We ran HSE06 on ordered Ba₀.₂Sr₀.₈ (R-3m) and found that its ΔHf is 0.0 eV atom⁻¹.
We ran SOGGA on CdMnP (P4/nmm) and found that its ΔHf is -0.2 eV atom⁻¹.
When NbMn4In (F-43m) is calculated with MS-B86bl (remark: doubtful), the ΔHf is 0.1 eV atom⁻¹.
When V₃MoW (Cmcm) is calculated with r2SCAN+SOC, the ΔHf is -0.1 eV atom⁻¹.
We ran SevenNet-l3i5 (machine-learned potential) on ordered Al₀.₅In₀.₂₅Ga₀.₂₅ (P4/mmm) and found that its ΔHf is 0.1 eV atom⁻¹.
We ran PET-OMat-S (machine-learned potential) on Y₂Rh₂In (Immm) and found that its ΔHf is -0.8 eV atom⁻¹.
When K₂AcLaSe₄ (P2/m) is calculated with r2SCAN, the ΔHf is -2.1 eV atom⁻¹.
We ran HSE06 on PbGeSi4 (P3m1) and found that its ΔHf is 0.2 eV atom⁻¹.
We ran r2SCAN+SOC on Ca₃Y₂ScPt₆ (C2) and found that its ΔHf is -1.1 eV atom⁻¹.
We ran PBEsol on In₆BiPt₃ (Cm) and found that its ΔHf is -0.3 eV atom⁻¹.
When Rb₂K₂Sr₃CaAs₄ (Fmm2) is calculated with MACE-MPA-0+D3(BJ) (machine-learned potential), the ΔHf is -0.8 eV atom⁻¹.
We ran optB88-vdW on CaMg7O8 (P3m1) and found that its ΔHf is -3.0 eV atom⁻¹.
When ZrTiRu (I4mm) is calculated with RPA@r2SCAN, the ΔHf is -0.4 eV atom⁻¹.
We ran r2SCAN+SOC on Sr₂CuZn (R3m) and found that its ΔHf is -0.1 eV atom⁻¹.
We ran PET-OMat-S (machine-learned potential) on Sn3S2BrCl (Cm) and found that its ΔHf is -0.7 eV atom⁻¹.
When Li₂MgGeSeS₃ (P1) is calculated with r2SCAN+SOC, the ΔHf is -1.2 eV atom⁻¹.
When KRbGa2F6 (P1) is calculated with SCAN (remark: doubtful: it includes the strain energy of another functional's geometry), the ΔHf is -2.8 eV atom⁻¹.
When CsTlY2Se4 (P-6m2) is calculated with r2SCAN, the ΔHf is -1.8 eV atom⁻¹.
When PbMoSe₄ (I4₁/a) is calculated with PBEsol, the ΔHf is -0.2 eV atom⁻¹.
When CdPtSn (F-43m) is calculated with HSE06 (remark: doubtful: it includes the strain energy of another functional's geometry), the ΔHf is -0.5 eV atom⁻¹.
We ran LDA on SbGa₂NAs₂ (Imm2) (remark: doubtful: it includes the strain energy of another functional's geometry) and found that its ΔHf is 0.1 eV atom⁻¹.
We ran LDA on Pt₉CdIn₂ (P-3m1) (remark: doubtful: it includes the strain energy of another functional's geometry) and found that its ΔHf is -0.3 eV atom⁻¹.
We ran r2SCAN on Ba₂TaVN₆ (Amm2) and found that its ΔHf is -1.0 eV atom⁻¹.
When WHf3Se8 (P-6m2) is calculated with r2SCAN+rVV10, the ΔHf is -1.1 eV atom⁻¹.
We ran BEEF-vdW on ordered In₀.₅Al₀.₅Ge (P4/mmm) and found that its ΔHf is 0.2 eV atom⁻¹.
We ran LDA on Mg2ZrRh4Ge (P4/mmm) and found that its ΔHf is -0.7 eV atom⁻¹.
When Ca₂RuZnO₆ (I4/m) is calculated with MACE-MPA-0 (machine-learned potential), the ΔHf is -2.0 eV atom⁻¹.
When Ca₄Al₃GaO₁₀ (C2/m) is calculated with SevenNet-l3i5 (machine-learned potential), the ΔHf is -2.8 eV atom⁻¹.
We ran HSE06 on InAl₂BSb₄ (Amm2) (remark: doubtful: it includes the strain energy of another functional's geometry) and found that its ΔHf is 0.1 eV atom⁻¹.
When MnNb₂O₆ (manganese(II) niobate) (C2/m) is calculated with r2SCAN, the ΔHf is -2.7 eV atom⁻¹.
When MgCdSn2SbAs3 (Cm) is calculated with MS1 (remark: doubtful: it includes the strain energy of another functional's geometry), the ΔHf is -0.2 eV atom⁻¹.
We ran PBEsol on LuB₂C₂ (I4/mcm) and found that its ΔHf is -0.4 eV atom⁻¹.